| Compound | Theory | Remark | Density [g cm⁻³] | Average number of nearest neighbors per atom | Average nearest-neighbor bond length [Å] | Formation energy per atom (E_form) [eV atom⁻¹] |
|---|---|---|---|---|---|---|
| a-Fe36Co32Ta20W12 | r2SCAN meta-GGA | a learned potential made the glass | 12.22 | 12.6 | 2.669 | 0.144 |